## Ir3Zn4 (#166)
r²SCAN+rVV10 results
density of electronic states g(E) within roughly 0.2 eV on either side of the Fermi level: 0.586 states/eV per atom

## Ca2O4Zr (#139)
DD-RSH-CAM results
computed lowest direct bandgap: 6.355 eV